DFT results

yttrium-doped, cation-deficient ZnO, hexagonal BN-like polymorph with planarity enforced, 4.17% dopant and 2.08% compensating vacancies on cation sites, stress-free, one quasi-random Zn45Y2O48 cell by r2SCAN+rVV10 => average Bader charge per Zn atom 1.31 e, average Bader charge per Y atom 2.18 e, average Bader charge per O atom -1.32 e